formula	symmetry	system	method	remark	calculated bandgap [eV]	experiment
trigonal cobalt aluminide (11-20)	P3m1, trigonal	4.0 Å thin film	HSE03	-	0.00	bulk CoAl (Pm-3m): band gap = 0 eV (metallic, no gap)
cubic Fr₃Bi (110)	Fm-3m, cubic	13.3 Å thin film	BEEF-vdW	-	0.00	-
cubic Mg₆Bi₂N	Fm-3m, cubic	-	HSE06 hybrid DFT	-	0.00	-
tetragonal LaPdGeP (100)	P4/nmm, tetragonal	12.5 Å thin film	HSE06 hybrid DFT	-	0.00	-
SrPd3Cu2	P6/mmm	-	revTPSS	-	0.00	-
LaAc	P4/mmm	-	LDA (VWN)	-	0.00	-
monoclinic Cs₄AcY₃Te₈	C2/m, monoclinic	-	HSE06 hybrid DFT	-	2.17	-
monoclinic Ba₂CuP₂O₈ (001)	C2/m, monoclinic	13.2 Å thin film	HSE06 hybrid DFT	not the ground state	3.64	-
tetragonal RbKCa₂Sb₂	P4mm, tetragonal	-	DFT (PBEsol)	-	1.53	-
Sr8Si3GeO16	P1	-	r2SCAN meta-GGA	-	5.01	-
TaRuCo	P63/mmc	-	HSE06 hybrid DFT	-	0.00	-
VCrMoMn3	I4/mmm	-	TM	doubtful	0.00	-
orthorhombic Y₂GeAs (001)	Cmcm, orthorhombic	7.9 Å thin film	DFT-LDA	-	0.00	-
Ga2MnWO8	Cmmm	-	HSEsol	-	1.82	-
monoclinic Ge₂Si₅C (010)	Cm, monoclinic	9.2 Å thin film	HSE06 hybrid DFT	-	0.55	-
tetragonal PtAu (001)	P4/nmm, tetragonal	8.1 Å thin film	HSE06 hybrid DFT	-	0.00	bulk Au0.5Pt0.5 (alloy): band gap = 0 eV (metallic, no gap)